Within PBEsol, VNb(010) surface (Cmmm) (9.3 Å thick) (remark: doubtful: it includes the strain energy of another functional's geometry) is found to have a surface energy σ of 2.4 J/m2. rocksalt hafnium nitride(110) surface (Fm-3m) (12.8 Å thick) was studied in PBEsol (remark: doubtful: it includes the strain energy of another functional's geometry), where its surface energy σ equals 3.0 J/m2.